| formula | symmetry | system | functional | result |
|---|---|---|---|---|
| V3CrSe8 | R-3m | isolated sheet, 2 monolayers | vdW-DF-C09 | vacuum work function 5.38 eV |
| ScHf2ZrN4 | P2/m | - | HSEsol | near-Fermi-level density of states (DOS, window half-width ≈ 0.4 eV) 0.243 states/eV per atom |
| Y5Bi4S | I4/m | (110) surface, 13.6 Å film | DFT-LDA | vacuum work function 4.19 eV |
| (110)-oriented Ni4ZnAl3 surface | P4/mmm | slab thickness = 4.0 Å | DFT (PBEsol) | specific surface energy 1.85 J/m² |